Formula; Space group; Case; Theory; Remark; Result
Cu (111), bare; -; reaction MoF6 → MoF5* + F*, at a gas pressure of 10 Pa, in a 0.88 nm² simulation cell; transition-state theory on r2SCAN+rVV10; "this method missed its lab check on sticking probabilities; the product can fall back, so it assumes a further step that takes 1 s"; "log10 of the net rate per site in s⁻¹ at 150 °C, ignoring competing reactions -7.7; log10 of the net rate per site in s⁻¹ at 250 °C, ignoring competing reactions -6.2; log10 of the net rate per site in s⁻¹ at 350 °C, ignoring competing reactions -5.3; log10 of the net rate per site in s⁻¹ at 450 °C, ignoring competing reactions -5.6"
amorphous Ga-Zn-O with Ga:Zn = 2:1; -; "H atom (neighbours Zn at 1.74 Å (which has 4 O), Zn at 1.79 Å (3 O), Zn at 2.07 Å (4 O); nearest O at 2.46 and 2.54 Å) at interstitial H (charge 0; as H on metal; nearest metals Zn at 1.7 Å, Zn at 1.8 Å, Zn at 2.1 Å, Ga at 3.3 Å and Ga at 3.5 Å)"; LAK on r2SCAN geometries; "a learned potential made the glass; this form is never the stable one in HSE06"; N_s↑ − N_s↓ in the atom's PAW sphere 0.110 electrons
amorphous InGaZnO_x (In/Ga/Zn molar ratio 1/3/2); -; "nearest metal to an H on metal at an O vacancy holding one H (charge -1; with two electrons trapped on metals)"; r2SCAN meta-GGA; "such values missed their lab check; a learned potential made the glass; some sites may ionize in a larger cell; some sites aren't minima in HSE06; some sites include a lasting rearrangement of the glass; most sites are probably less stable than at charge +1"; "mean absolute ⁶⁷Zn quadrupolar coupling constant C_Q over 6 sites where that atom is Zn 25.8 MHz; ⁶⁷Zn C_Q magnitude (min of 6 Zn sites) 11.2 MHz; maximum magnitude of the ⁶⁷Zn quadrupolar coupling constant C_Q over 6 sites where that atom is Zn 39.5 MHz; ⁶⁷Zn C_Q magnitude std. dev. (1σ, 6 Zn sites) 9.8 MHz"
bare TiN(100); -; reaction MoF6 → MoF5* + F* (dissociative adsorption), 1.16 nm² cell; r2SCAN+rVV10; "not checked against measurements; its electronic state is in doubt"; reactant adsorption energy (negative if bound) -5.27 eV
TiBr4 on Si-terminated C54 TiSi2(111) with 8.8 preadsorbed Br atoms per nm²; -; simulation cell of 1.36 nm² in the surface plane; RPBE//rev-vdW-DF2; "the same calculation in rev-vdW-DF2 missed its lab check on clean surfaces; the surface itself rearranges; it may split as it lands; an adsorbed state may be short-lived; the layer has a lower arrangement that the search missed; the search may have missed a lower arrangement of the layer; may include a further rebuilding of the surface; the layer is metastable; it binds differently on the clean surface"; coverage-induced change in adsorption energy from the clean surface (positive if weaker) -0.27 eV
F on O's site in amorphous InGaZnO4; -; at an O site originally bonded to Ga at 1.82 Å, In at 2.10 Å, In at 2.11 Å, Fermi level at the conduction band minimum, against ½F2 and ½O2; HSE06 (relaxed in HSE06); "a learned potential made the glass; not checked against measurements; one site in one model"; energy required to form the defect in charge state +1 -1.13 eV
a free-standing (112) film of 8 cation layers cut from tetragonal (P42/nmc) HfO2; -; indexed on a 3.6 × 3.6 × 5.2 Å cell, with 2 × (O replaced by 2 F) on each face per 36 Å² cell; one-shot HSE06 on r2SCAN+rVV10 orbitals and geometries; "not checked against measurements; it may have no barrier to the lower form; only metastable"; "surface energy σ (mean of both faces, relative to the crystal and free HF and H2O at 0 K) -0.7 J m-2; excess energy over the bulk monoclinic (P21/c) polymorph and free HF and H2O molecules at 0 K -39.5 meV per cation; formation energy of the F-substituted slab from the clean slab and HF with loss of H2O, per O replaced by 2 F (negative if favourable) -2.701 eV; shift in bulk-based ionization potential from the bare-slab value (averaged over both surfaces) 3.29 eV"
fcc Ir; Fm-3m; migration of the Mg(Ir)–V(Ir) pair, path: the lowest for long-range travel; r2SCAN meta-GGA; -; barrier height for migration 2.69 eV
β-Si3N4(0001) with 6.0 NH2 and 6.0 NH per nm²; -; Cl atom (bonded to Zr) of intact adsorbed ZrCl4, coverage 0.67 per nm²; HSE06 ΔSCF on r2SCAN+rVV10 geometries; "not checked against measurements; less sure, as electrons probably drifted into a level that the hole pulls down"; Cl 2p3/2 XPS chemical shift referenced to the Cl atom bonded to Zr in the free ZrCl4 molecule -3.09 eV
otherwise H-covered 4H-SiC(0001) with bilayer steps; -; reaction C3H8(g) → CH(CH3)2* + H* (dissociative adsorption) at two neighbouring atoms of a step's edge (bare C and bare C), 2.62 nm² cell; HSE06-D3(BJ)//r2SCAN+rVV10; "r2SCAN+rVV10 missed its lab check on barriers; a spin crossing wasn't calculated"; "E_a (relative to the adsorbed state) 0.60 eV; transition-state energy relative to the separated reactants 0.26 eV; reverse barrier 2.60 eV; overall energy barrier (largest rise from any state to a later one) 0.60 eV"
cleavage of chlorine from surface-bound SiClF, with SiF and Cl both staying adsorbed, on tetragonal MoSi2(112) terminated by silicon; -; -; harmonic transition-state theory on rev-vdW-DF2; "this method missed its lab check on barriers; the surface itself rearranges"; common logarithm of the rate constant of the back reaction in s⁻¹ per site, at 300 °C and unit coverages 7.9
O-deficient orthorhombic Pca2_1 HfO2 with uncompensated vacancies on 1.56% of the O sites; -; Hf32O63 cell, single-domain (001) film at 0% equibiaxial strain, index 1 for the long axis and 3 for the direction of polarization with respect to fluorite; r2SCAN+rVV10; -; "clamped-ion e33 0.63 C m⁻²; internal-relaxation part of the piezoelectric stress coefficient e33 -2.14 C m⁻²; clamped-ion elastic stiffness constant c33 447 GPa"
Al–O bond cleavage in the aluminum silicate cluster model [Al(OH)3–OSi(OH)3]⁻ by aqueous HCl; -; 1 M pre-complexed etchant, +3 explicit H2O, new metal-ligand bond forms first; r2SCAN-D4/SMD//B3LYP-D4; "this method missed its lab check; the change with temperature is unreliable; the metal has fewer neighbors than in many solids, so may react far more easily than its film; the metal may hold too few waters; ωB97M-V's barriers on metals are below measured ones; forms with a further bridge, which can be much lower, were left out"; base-10 logarithm of the per-bond Eyring rate in s⁻¹ at 80 °C and a pre-associated etchant concentration of 1 mol L⁻¹ 5.0
gaseous Nb(NMe2)5; -; name: pentakis(dimethylamido)niobium; ωB97M-V//ωB97X-D3(BJ); -; change in cation energy upon geometry optimization from the neutral structure -0.87 eV
half-monolayer (2×1) phase of O in triply coordinated sites on Mo(110); -; O atom (bonded to C, and to 2 Mo of the surface) of intact adsorbed CoCp(CO)2, adsorbed at a surface density of 0.89 × 10¹⁴ per cm²; PBEsol ΔSCF on r2SCAN+rVV10 geometries; not checked against measurements; core-level O 1s binding-energy shift (relative to O bonded to C in gaseous CoCp(CO)2, after adding the adsorbate-free surface's work function) -2.27 eV
one V atom on free-standing graphene with a divacancy whose 4 rim atoms each carry one H; -; at the transition state for passing through; r2SCAN+rVV10; -; "perpendicular distance from the mid-plane of the sheet 0.00 angstrom; V Bader charge 1.29 e; site-projected moment of V (Hirshfeld scheme) 1.70 μB; M_tot 1 μB; shortest V–H interatomic distance 1.90 angstrom; shortest V–C interatomic distance 2.07 angstrom"
wurtzite AlN; P63mc; interstitial C, net spin 1 μB at charge -1 and 0 μB at charge -2, in a metastable form at charge -2; HISS + one-dimensional multiphonon theory with HSE06 coupling; such values missed their lab check badly, and real capture can be far faster; direct MPE electron capture cross section at 300 K (initial charge -1) 3.9e-17 cm²
the aqueous cleavage of the Si-N bond of SiF3-N(SiH3)2 (a cluster model of silicon nitride) by NH2O⁻; -; 3 further explicit waters, etchant at 1 mol/L, associative path; r2SCAN-D4/SMD//B3LYP-D4; this method missed its lab check; "reactant-complex free energy at 25 °C, referenced to the free reactants 283.9 kJ/mol; free-energy difference at 25 °C (first intermediate, an adduct, minus separated reactants) -25.4 kJ/mol; ΔG(separated reactants → TS2) for Si–O bond formation with transfer of H at 25 °C -15.0 kJ/mol; Gibbs energy ΔG of the 2nd intermediate (addition complex) relative to the infinitely separated reactants at 25 °C -68.2 kJ/mol; G(TS3, Si-N breaking) − ΣG(isolated reactants) at 25 °C -45.3 kJ/mol; relative free energy ΔG of the adduct INT3 at 25 °C with the separated reactants as reference -84.6 kJ/mol"
polar orthorhombic (Pca21) HfO2 with Y on 12.5% of the cation sites, Ce on 6.25% of the cation sites and compensating vacancies on 3.12% of the O sites; -; stress-free, one quasi-random Hf26Y4Ce2O62 cell; r2SCAN+rVV10; the polar phase is strongly distorted; "effective coordination number (ECN) of O 3.4; mean interatomic distance from O to its bonded neighbors 2.152 angstrom"
SiO2(101) (α-cristobalite, single SiOH: 4.9 nm⁻²); -; "surface O atom (bonded to H and Si, and to Al of the adsorbate; 0.1 Å below the adsorbate-free surface's top heavy atom) beside the adsorbed product of the step O-AlMe2* + H2O → O-AlMe(OH)* + CH4 (earlier: AlMe3 monomer binds at O-H and loses Me as CH4), adsorbed at a surface density of 0.61 × 10¹⁴ per cm²"; PBEsol ΔSCF on r2SCAN+rVV10 geometries; "its lab check passed, but had no case like this; the product may have lower forms"; "O 1s binding energy (referenced to the vacuum level of the adsorbate-free surface, calibrated to one measured line) 539.90 eV; XPS chemical shift of O 1s from the substrate component 1.96 eV"
hydroxylated α-Al2O3(0001) surface with 15.3 bridging OH groups per nm²; -; "Ti atom (in Cl3Ti; bonded to 3 Cl, and to 3 O of the surface) of the adsorbed product of the step O-H* + TiCl4 → O-TiCl3* + HCl, adsorbed at a surface density of 0.73 × 10¹⁴ per cm²"; r2SCAN on r2SCAN+rVV10 geometries; the product may have lower forms; Q_Bader of Ti (ground state) 2.18 e
one Au atom on free-standing monolayer 1T-TiS2 with two S vacancies, one in each face and as close as they can be; -; -; HSE06+rVV10 on r2SCAN+rVV10 geometries; "the same calculation in r2SCAN+rVV10 missed its lab check; the empty opening is metastable"; "binding strength at the deepest site, measured from the isolated atom (positive if bound) 3.43 eV; energy at the top of the pass-through barrier, relative to the atom far from the sheet -1.91 eV; energy relative to an adatom on the pristine sheet at its deepest site -1.95 eV; ΔE_TS for passing through the sheet (ref. adatom on pristine sheet) -0.43 eV"
β-Ga2O3; C2/m; Fe on Ga's site, on the Ga site with 6 O neighbours at a mean 2.00 Å, net spin 5 μB at charge 0 and 4 μB at charge -1; r2SCAN meta-GGA; "one charge would lose its carrier to a band; this level is far from its measurements; such values missed their lab check"; "E(q = 0, R_eq of q = -1) − E(q = 0, R_eq of q = 0) 0.76 eV; HR factor, q = 0, starting at the q = -1 geometry 13; effective harmonic phonon energy of the q = 0 potential energy curve in the 0/-1 configuration coordinate diagram 50 meV; effective harmonic phonon energy of the q = -1 potential energy curve in the 0/-1 configuration coordinate diagram 39 meV"
sulfur at the coincidence-lattice interface between the (111) face of Ir and the (001) face of TiN; -; substitutional on Ir (0.8 Å from the interface plane, one solute per 1.02 nm²), 16:11 commensurate cells, misorientation 4.3°, TiN strains 3.6% and 0.3%; r2SCAN meta-GGA; "not checked against measurements; an idealized interface, with no sites tried inside the TiN"; E_seg vs. substitutional solute in bulk Ir (E_seg < 0: segregation favored) -1.34 eV
180° ferroelectric domain wall lying in the (11-20) plane of wurtzite Al0.500Ga0.500N; -; armchair polarity-inversion boundary, single sample of random alloy occupancy over 240 sites; HSE06 on r2SCAN+rVV10 geometries; not checked against measurements; "γ_DW 337 mJ/m²; average barrier to domain-wall displacement by one step with the wall constrained to stay planar 330 mJ/m²"
loss of one H atom from adsorbed C2H2 to the surface, forming CHC* and H*, on Al-terminated Al3Ta(110); -; -; RPBE//rev-vdW-DF2; not checked against measurements; energy of reaction with all species adsorbed separately 0.60 eV
the reaction CHCHCHCHCHCHCHC* → CHCHCHCH* + CHCHCHC* on Al-terminated θ-CuAl2(001); -; -; harmonic transition-state theory on RPBE//rev-vdW-DF2; -; "log10 of the rate constant of the forward reaction in s⁻¹ at 200 °C -1.8; log10 of the rate constant of the forward reaction in s⁻¹ at 300 °C 0.9; log10 of the rate constant of the forward reaction in s⁻¹ at 400 °C 2.8; common logarithm of the rate constant of the back reaction in s⁻¹ per site, at 300 °C and unit coverages 5.0"
MoCl5 on (1×1)-H/Ru(0001), H at fcc sites; -; molecular adsorption, coverage 0.99 nm⁻²; vdW-DF2; not checked against measurements; adsorption energy E_ads (negative = exothermic) -0.67 eV
Rh(acac)3 adsorbed on Rh(111) precovered with 2.5 CH3 per nm²; -; 1.57 nm² cell, acac: acetylacetonate; RPBE//rev-vdW-DF2; "the same calculation in rev-vdW-DF2 missed its lab check on clean surfaces; the search may have missed a lower arrangement of the layer"; "E_ads (negative if bound) 1.67 eV; coverage-induced change in adsorption energy from the clean surface (positive if weaker) 0.12 eV"
amorphous InGaZnO_x (In/Ga/Zn molar ratio 2/1/2); -; "Zn atom (neighbours O at 1.93, 1.96, 2.03 and 2.06 Å; nearest metal Zn at 2.97 Å; 2.26 Å from the defect) at an O vacancy (charge +2; the missing O was bonded to 1 In, 1 Ga and 1 Zn; nearest metals Zn at 2.3 Å, Ga at 2.7 Å, In at 3.0 Å, In at 3.1 Å and Ga at 3.4 Å)"; r2SCAN meta-GGA; "such values missed their lab check; a learned potential made the glass"; "QCC C_Q for Zn-67 -20.6 MHz; quadrupolar asymmetry 0.47"
hydrogenated amorphous silicon carbonitride (SiCN:H) with 39% H (modelled as Si36N22C28H54); -; reaction Si-H + HF → Si-F + H2 of one molecule with one Si-H bond, at one 1.47 Å bond picked as typical, with the attacked Si bonded to 1 H and 3 N, and the leaving H to 1 Si; PBE0-D3(BJ) on r2SCAN+rVV10 geometries; "the same calculation in r2SCAN+rVV10 missed its lab check on reaction energies; the glass is a bond-switching model"; final-state energy relative to the free reactant molecule and pristine glass (by-product in the gas phase, negative if exoergic) -1.30 eV
(100) facet of LiF; -; reaction Li* + F* + Si(CH3)3(OCH3)(g) → Li vacancy + Li(OCH3)(g) + SiF(CH3)3(g) at a top Li atom (originally bonded to 5 F), lateral cell area of 1.18 nm²; RPBE//r2SCAN+rVV10; r2SCAN+rVV10 missed its lab check on which materials etch; ΔE_overall per atom removed 3.36 eV